First-principles data

Formula, Space group, System, Theory, Remark, Result
PbCd3Se3Te, Pmm2, "+3% (010) biaxial strain, out-of-plane dimension fixed", DFT (r2SCAN), -, static εr 11.6
Ba2SrCu3O6, C2/m, -, rev-vdW-DF2, "doubtful: the average over energy may be far from the value at the Fermi level itself, and can even change the other way", average DOS within approximately ±0.4 eV of the Fermi level 0.275 states/eV per atom
FeMnNi, I4mm, -, PBEsol+DMFT, -, largest long-lived d-shell local moment in the paramagnetic state 1.050 Bohr magnetons; maximum short-time (τ = 0) d-shell moment 2.308 Bohr magnetons; effective mass enhancement 2.275
Zr3Pd2PtZn3In3, Imm2, -, DFT (PBEsol), -, cell volume per atom 17.4 Å³ per atom
GaAlInB2N5, Cm, -, MACE-MPA-0 (machine-learned potential), -, isotropic shear modulus μ (Hill approximation) 101.9 GPa; Young's modulus (Voigt–Reuss–Hill average) 261.1 GPa; Γ-point frequency of the computational cell's topmost phonon branch 893.9 cm-1; Poisson's ratio (Voigt–Reuss–Hill average) 0.281; polycrystalline longitudinal elastic wave velocity vl 7.982 km s⁻¹; shear sound speed (polycrystalline) 4.403 km s⁻¹
Ag3BiTe4, C2/m, -, hybrid DFT (HSE06), -, computed Eg 0.00 eV
MgCdZn4O6, P3m1, -, r2SCAN+D3(BJ), -, enthalpy of formation -1.75 eV/atom
Ta2InC, R3m, keeping the Hf2InC lattice, DFT (PBEsol), without LO-TO splitting, highest phonon wavenumber at q = 0 (without LO–TO splitting) 587 cm-1
ScZn2Al3, P6/mmm, -, PET-OMat-S (machine-learned potential), -, compression modulus 75 GPa
Ga6N2P2SbAs, P1, on the lattice of Al6N2P2SbAs, hybrid DFT (HSE06), -, average DOS within approximately ±0.4 eV of the Fermi level 0.024 states/eV per atom
ScHfSb, P4/nmm, -, DFT (PBEsol), -, ρ0 × λ (∥ c) 39.85 10⁻¹⁶ Ω m²
YTaSbO, P4/nmm, -, hybrid DFT (HSE06), -, cell volume per atom 19.5 Å³ per atom